First-principles data

crystal  space group  case  method  remark  result
Hf2N2Te  Immm  -  derived from a search for surface states (r²SCAN)  -  share of the crystal's semilocal gap that the face keeps 100 %
SrSi2S5  #167  -  r²SCAN  -  net magnetic moment 0.00 μB per atom
Fe2Co3Ga  P-3m1  -  r²SCAN  -  largest atomic moment 3.00 μB; magnetisation 1.70 T; size of the spin polarisation at Fermi level 65 %; lead of parallel spins over the best other order 116.3 meV per magnetic atom
Ta32Se5S8  #44  -  r²SCAN+rVV10  -  net magnetic moment 0.00 μB per atom
Th4HfGe3  #140  -  PBEsol  -  formation energy -0.59 eV per atom
Sr4Ag2O5  #12  -  HSE06  -  computed band gap 3.25 eV
PtReN2(10-13) slab  #194  -  PBEsol  -  surface energy 2.82 J/m²
La3Bi5O12  #1  element: O, temperature: 1200, vacancies: 2  PET-MAD corrected by r²SCAN+U, by classical dynamics  from a line fitted to a curved Arrhenius plot  activation energy of O's diffusion with 2% of its sites empty, in dynamics under a potential corrected by DFT 0.93 eV
BiInSn6Te8  #6  -  r²SCAN  -  net magnetic moment 0.00 μB per atom
KY3Te4(0001) slab  #166  -  r²SCAN+rVV10  -  work function 1.74 eV
Mg5Ni3Ta4O18  P3  -  r²SCAN+U  the magnetic order is undecided  largest atomic moment 1.71 μB; magnetisation 0.07 T; lead of parallel spins over the best other order -1 meV per magnetic atom
RbPtGa4Ge2  #123  -  r²SCAN+rVV10  -  bulk modulus 71 GPa